| Compound | System | Method | Remark | Result |
|---|---|---|---|---|
| P21/c HfO₂ with 6.25% of the cations replaced by Ti | clamped to the polar phase's (001) plane at 0% biaxial strain, in its own lowest orientation, one quasi-random Hf30Ti2O64 cell | DFT (LDA) | not checked against measurements | ε_r^S (static, mean) 18.6; zero-frequency out-of-plane permittivity, strain-clamped, with the long axis along the film normal and an in-plane twofold axis 15.1; ε_∞ (mean) 5.16; lowest principal static dielectric constant at constant strain 14.8; intermediate principal component of the static permittivity tensor (clamped) 19.9; largest principal static dielectric constant at fixed strain 21.0 |
| gas-phase dissociative ionization e⁻ + BHMeCl → BHCl⁺ + CH3 + 2 e⁻ | - | r2SCAN-D4//ωB97X-D3(BJ) | not checked against measurements | thermochemical threshold E_th(0 K) 11.95 eV |
| C₂H₂ on CH/Ir(111) at a precoverage of 7.8 CH/nm² | 1.03 nm² cell | r2SCAN+rVV10//rev-vdW-DF2 | the same calculation in rev-vdW-DF2 missed its lab check on clean surfaces | ΔE_ads (negative for stable adsorption) -2.56 eV; change in E_ads with respect to the pristine surface (positive = less strongly bound) 0.82 eV |
| the gas-phase ion-pair formation e⁻ + BF3(SMe2) → BF2(SMe2)⁺ + F⁻ + e⁻ | - | B2GP-PLYP-D3(BJ)//ωB97X-D3(BJ) | not checked against measurements | thermochemical threshold E_th(0 K) 8.99 eV |
| the gas-phase dissociative ionization e⁻ + SiF(NH2)3 → SiF(NH2)2 + NH2⁺ + 2 e⁻ | - | B2GP-PLYP-D3(BJ)//ωB97X-D3(BJ) | not checked against measurements | thermochemical threshold E_th(0 K) 15.92 eV |
| amorphous HfO₂ with 6.7 OH per 100 Å² of surface | full inhibitor layer of butanoic acid (bound by nPrCOOH + OH* → C4H7O2* + H2O), 1.19 nm² cell, 5.0 molecules per nm² | r2SCAN+rVV10 | one patch of a glass that a learned potential made | maximum opening diameter after the weakest-bound molecule is lost 3.1 Å; fractional surface coverage by the molecules' van der Waals spheres 0.97; largest opening diameter 0.7 Å; average height of each molecule's highest atom above the surface 4.4 Å |
| B-substituted AlN in the layered hexagonal phase, kept flat, with B at 4.17% cation-site occupancy | clamped to the wurtzite phase's (0001) plane at 0% biaxial strain, one quasi-random Al46B2N48 cell | HSE06 on r2SCAN+rVV10 geometries | not checked against measurements | valence band maximum relative to that of the wurtzite film, aligned at the anions 1.32 eV; conduction-band minimum (CBM) position vs. that of the WZ film, with energies lined up at the anions 0.47 eV |
| atomic I adsorbed on Al-terminated θ-CuAl2(001) precovered with 10.9 F per nm² | 1.46 nm² cell | RPBE//rev-vdW-DF2 | the same calculation in rev-vdW-DF2 missed its lab check on clean surfaces; the surface itself rearranges; the layer has a lower arrangement that the search missed; the search may have missed a lower arrangement of the layer; may include a further rebuilding of the surface | ΔE_ads (negative for stable adsorption) -2.56 eV; change in E_ads with respect to the pristine surface (positive = less strongly bound) -0.18 eV |
| amorphous mixed oxide of indium, gallium and zinc in the atomic proportions 1:3:2 | O atom (bonded to 3 Ga; 3.74 Å from the defect) at interstitial H (charge -1; as a hydroxyl; nearest metals Ga at 2.4 Å, Zn at 2.6 Å, In at 3.0 Å, Ga at 3.1 Å and Zn at 3.3 Å) | LAK on r2SCAN geometries | such values missed their lab check; a learned potential made the glass; metals trap two of the electrons, and in HSE06 such forms are almost never as stable as charge +1; includes a lasting rearrangement of the glass | ¹⁷O QCC (C_Q) 4.97 MHz |
| MeSH adsorbed on bare RuAl(110) | coverage 1.00 per nm², intact | RPBE | the same calculation in r2SCAN+rVV10 missed its lab check; at best metastable, as a reacted form is lower in r2SCAN+rVV10 | binding energy to the surface (negative if bound) -0.82 eV |
| Al–Sc co-doped polar o-phase HfO₂ (Pca2_1) with Al on 3.12% and Sc on 3.12% of cation sites, compensated by vacancies on 1.56% of O sites | stress-free, one quasi-random Hf30AlScO63 cell | HSE06 on r2SCAN+rVV10 geometries | not checked against measurements | computed VBM–CBM gap (counting any defect levels) 5.37 eV |
| amorphous InGaZnO4 | O atom (neighbours Ga at 1.92 Å (which has 4 O), Ga at 1.94 Å (4 O), Zn at 1.99 Å (5 O), In at 2.28 Å (6 O); 2.47 Å from the defect) at an O vacancy (charge +2; the missing O was bonded to 2 In and 1 Ga; nearest metals Ga at 2.4 Å, In at 2.5 Å, In at 2.5 Å, Ga at 3.0 Å and Zn at 3.1 Å) | HSE06 ΔSCF on r2SCAN geometries | not checked against measurements; a learned potential made the glass; without the cell's charged background, about 0.2 eV higher per unit of positive charge | O 1s core-level shift (CLS) from the mean O binding energy in the pristine film 0.99 eV |
| gas-phase dissociative electron attachment e⁻ + Sn(allyl)Me3 → Sn(allyl)Me2⁻ + CH3 | - | ωB97M-V//ωB97X-D3(BJ) | not checked against measurements | thermochemical threshold E_th(0 K) 1.19 eV |
| Si–Ge scission by OH⁻(aq) in SiGe underneath its native oxide (cluster model: Si(OSiH₃)₂(GeH₃)-GeH₃) | 3 further explicit waters, etchant at 1 mol/L, associative path | ωB97M-V/C-PCM//B3LYP-D4 | this method missed its lab check; ωB97M-V's barriers for Ge and SiGe are far above those from measured etch rates | effective activation Gibbs energy at 25 °C (maximum rise above the lowest preceding minimum, reactants included) 48.5 kJ/mol; decadic logarithm of the Eyring–Polanyi rate per bond in s⁻¹ at 25 °C with etchant at 1 mol dm⁻³ 4.3 |
| amorphous Al2O3 with 7.2 OH per nm² | reaction Mo(CO)6 → Mo(CO)5* + CO at a full inhibitor layer of pivalic acid (bound by tBuCOOH + OH* → C5H9O2* + H2O; 3.6 per nm²), 1.11 nm² cell | HSE06-D3(BJ)//r2SCAN+rVV10 | not checked against measurements; from a constrained structure, not a true saddle; one patch of a glass that a learned potential made; the slab has a lower form | ΔE‡ relative to the separated reactants 5.79 eV; ΔE‡ (from the adsorbed state) 6.19 eV |
| aqueous conversion of [Ta(C6H4O2)2(OH)(H2O)2] (pentagonal bipyramidal, singlet, ligand bound by 4 phenolic O) to [Ta(C6H4O2)2(OH)(H2O)] (octahedral, singlet, ligand bound by 4 phenolic O) | balanced by liquid water; ligand, in any protonation state: catecholate | ωB97M-V/SMD//B3LYP-D4 with no outer waters | not checked against measurements | Gibbs energy change under standard-state conditions at 25 °C -4.5 kJ/mol |